r²SCAN molecular dynamics gives the recoil ejection of Mo from the surface of initially bare Mo(110), then modified (added F: 3.6 per nm²) (kick along the outward normal to the Mo atom, which has 10 Mo-Mo and 1 Mo-F bonds to the surface and lies 1.43 Å below the highest atom, 0.84 nm² cell at 0 K, one trajectory after a recoil of 8.331 eV) a restoring force on the molybdenum atom at t = 14.27 fs of 3.57 eV/Å, a restoring force on the molybdenum atom at t = 26.73 fs of 2.89 eV/Å, a restoring force on the molybdenum atom at t = 43.61 fs of 2.14 eV/Å, a restoring force on the molybdenum atom at t = 62.63 fs of 2.05 eV/Å, a restoring force on the molybdenum atom at t = 82.24 fs of 1.78 eV/Å and a restoring force on the molybdenum atom at t = 108.39 fs of 1.33 eV/Å.